Crystal & Symmetry & System & Functional & Remark & Result \\
\hline
amorphous In2O3 & - & O atom (bonded to 4 In; 3.04 Å from the defect) at an O vacancy holding one H (charge +1; as H on metal; the missing O was bonded to 4 In; nearest metals In at 2.1 Å, In at 2.1 Å, In at 2.4 Å, In at 2.5 Å and In at 3.5 Å) & r2SCAN & such values missed their lab check; a learned potential made the glass & quadrupole coupling C_Q of ¹⁷O 1.31 MHz; field-gradient asymmetry η 0.83 \\
indium gallium oxide (amorphous, 2 In per 1 Ga) & - & O atom (bonded to 2 In and 1 Ga; 2.79 Å from the defect) at an O vacancy (charge 0; the missing O was bonded to 2 In and 1 Ga; nearest metals Ga at 1.5 Å, In at 1.9 Å, In at 2.4 Å, In at 3.2 Å and Ga at 3.3 Å) & LAK on r2SCAN geometries & such values missed their lab check; a learned potential made the glass & quadrupole coupling C_Q of ¹⁷O 5.06 MHz \\
hexagonal La2O3 & P-3m1 & Ti_La center, total spin moment of 1 μB in the +2 charge state and 0 μB in the +1 charge state & r2SCAN & one charge would lose its carrier to a band; such values missed their lab check & effective phonon energy (charge +2, along the +2/+1 configuration coordinate) 17 meV; relaxation energy (charge +1, from the geometry of charge +2) 0.87 eV; Huang Rhys factor (charge +1, from the geometry of charge +2) 29; effective phonon energy (charge +1, along the +2/+1 configuration coordinate) 24 meV; emission width at 0 K (electron capture at charge +2) 0.45 eV \\
hafnon (HfSiO4) & - & Y_Hf–v_O center, charge 0, spin 1/2, about Cs symmetry, nucleus: Si with 3 O at 1.61 to 1.62 Å, with the most spin & PBEsol on HSE06 geometries & this charge is never the stable one; the isotropic part lacks core polarization & isotropic ²⁹Si hyperfine coupling a -522 MHz; axial ²⁹Si hyperfine coupling b (A∥ = a + 2b) -39.7 MHz \\
the gas-phase protolysis WH(NH2)Cp2 + NH3 → W(NH2)2Cp2 + H2 & - & - & PW6B95-D3(BJ)//ωB97X-D3(BJ) & the same calculation in ωB97M-V missed its lab check on activation energies & activation enthalpy at 298 K (from separated reactants, singlet path) 184.9 kJ/mol \\
Pca2₁ Hf0.75Zr0.25O2 with 3.12% Si on the cation sites & - & no applied stress, one quasirandom Hf23Zr8SiO64 supercell, single-domain homogeneous reversal, Pbcm-mediated, O crossing from one side of the cation planes to the other & HSE06 on r2SCAN+rVV10 geometries & - & calculated band gap (at the transition state) 5.57 eV \\
hexagonal Ti & P63/mmc & self-supporting film (orientation (0001), thickness 5.1 nm), thickness of 22 atomic planes & RPBE on rescaled r2SCAN geometries & not checked against measurements & excess energy over the bulk crystal (0 K) 0.078 eV/atom; excess energy per nominal surface area (0 K) 1.79 J/m² \\
orthorhombic HfO2 & Pca21 & Al_Hf center, total spin moment of 1 μB in the 0 charge state and 0 μB in the -1 charge state & DD-r2SCAN & the same atoms are lower as another defect; such values missed their lab check & emission width at 0 K (electron capture at charge 0) 0.57 eV \\